DFT results

According to r2SCAN-D4//PBE0-D3(BJ), the gas-phase reaction Ir(CH2CHCH2)(CO)3 → Ir(CO)3 + CH2CHCH2 (remark: not checked against measurements) has a reaction enthalpy at 298 K of 245.5 kJ/mol.

According to CCSD(T)//ωB97X-D3(BJ), the vapor-phase conversion of TiCl₄ to Ti(N(CH₃)₂)Cl₃ by ligand exchange with SiH₃N(CH₃)₂ (byproduct SiH₃Cl) (remark: not checked against measurements) has an enthalpy of reaction at 298 K of -19.8 kJ/mol.

According to r2SCAN-D4//ωB97X-D3(BJ), the formation of PtH(SiH₃)(PF₃)₃ from Pt(PF₃)₃ and SiH₄ by gas-phase oxidative addition (remark: the same calculation in ωB97M-V missed its lab check on transition metals' reaction enthalpies) has an enthalpy of reaction at 298 K of -53.8 kJ/mol.

At the r2SCAN-D4//ωB97X-D3(BJ) level, gas-phase silyl group transfer between TiBr₄ and SiHCl₃ producing Ti(SiCl₃)Br₃ and HBr (remark: not checked against measurements) shows an enthalpy of reaction at 298 K of 168.2 kJ/mol.

At the ωB97M-V//PBE0-D3(BJ) level, the gas-phase reaction ZrBr4 + H2S → ZrBr3(SH) + HBr (remark: not checked against measurements) shows a reaction enthalpy at 298 K of 64.7 kJ/mol, a Gibbs free energy change of the reaction at 298 K and 1 bar of 58 kJ/mol, a Gibbs free energy change of the reaction at 500 K and 1 bar of 53 kJ/mol and a Gibbs free energy change of the reaction at 700 K and 1 bar of 47 kJ/mol.

According to PBE0-D3(BJ)//ωB97X-D3(BJ), the gas-phase abstraction RhCl(PF3)2 + H → Rh(PF3)2 + HCl (remark: the same calculation in ωB97M-V missed its lab check on transition metals' reaction enthalpies) has an enthalpy of reaction at 298 K of -69.5 kJ/mol.

According to PBE0-D3(BJ), the gas-phase reaction V(NMe2)4 + NH3 → V(NH2)(NMe2)3 + HNMe2 (remark: not checked against measurements) has a reaction enthalpy at 298 K of 18.8 kJ/mol and a ΔS_rxn at 298 K and 1 bar of 37 J/(mol K).

At the r2SCAN+rVV10//PBE0-D3(BJ) level, the gas-phase reaction CHCCCH → CHCCC + H shows a reaction enthalpy at 298 K of 522.5 kJ/mol.

According to ωB97M-V//PBE0-D3(BJ), the gas-phase reaction SiBr3CH3 → SiBr3 + CH3 (remark: not checked against measurements) has a reaction enthalpy at 298 K of 383.4 kJ/mol.

According to optB88-vdW//PBE0-D3(BJ), the gas-phase reaction Ru(C6H6)(chd) → Ru(C6H6) + chd (chd: 1,3-cyclohexadiene) (remark: not checked against measurements) has a reaction enthalpy at 298 K of 355.9 kJ/mol.

At the PBE0-D3(BJ) level, the gas-phase reaction Al(C2H5)2(acac) → Al(CH3C(O)CHC(CH2)O)(C2H5) + C2H6 (acac: acetylacetonate) (remark: not checked against measurements) shows a reaction enthalpy at 298 K of 99.5 kJ/mol and a ΔS_rxn (298 K, 1 bar) of 145 J/(mol K).

According to CCSD(T)//PBE0-D3(BJ), the gas-phase reaction Al(CH2CHCH2)(CH3)2 → Al(CH3) + CH3CH2CHCH2 (remark: not checked against measurements) has a reaction enthalpy at 298 K of 152.3 kJ/mol.

According to r2SCAN-D4//ωB97X-D3(BJ), the gas-phase protolysis MoCl5 + N2H4 → Mo(NH2NH)Cl4 + HCl (remark: the same calculation in ωB97M-V missed its lab check on transition metals' reaction enthalpies) has an enthalpy of reaction at 298 K of -54.8 kJ/mol.

According to PBE0-D3(BJ)//ωB97X-D3(BJ), the gas-phase reaction HfI4 + cyclo[OSiH2OSiH2] → Hf(OSiH2OSiH2I)I3 (second reactant: a molecular model of a siloxane ring of two Si; surface modeled: silica) (remark: not checked against measurements; the new group bends back onto the metal, which a surface may not allow; the bond is only partly broken in the product) has an enthalpy of reaction at 298 K of -129.6 kJ/mol.

At the CCSD(T)//PBE0-D3(BJ) level, the gas-phase reaction AlHF2 → AlF2 + H (remark: not checked against measurements) shows a reaction enthalpy at 298 K of 360.9 kJ/mol.

According to ωB97M(2)//PBE0-D3(BJ), the gas-phase reaction Cr(iPr-amd)3 + H2O → Cr(OH)(iPr-amd)2 + HiPr-amd (iPr-amd: N,N'-diisopropylacetamidinato) (remark: not checked against measurements) has a reaction enthalpy at 298 K of 73.8 kJ/mol.